DFT results

the gas-phase DEA channel C5F10O + e⁻ → CF3CFC(O)CF3 + CF3⁻ (parent molecule: perfluoro(3-methyl-2-butanone)) was studied in r2SCAN-D4//ωB97X-D3(BJ) (remark: not checked against measurements), where its 0 K thermochemical threshold energy equals 1.47 eV.
the gas-phase DEA reaction TaF3(OH) + e⁻ → TaF2(OH) + F⁻ was studied in ωB97M-V//ωB97X-D3(BJ) (remark: not checked against measurements), where its 0 K thermochemical threshold energy equals 2.33 eV.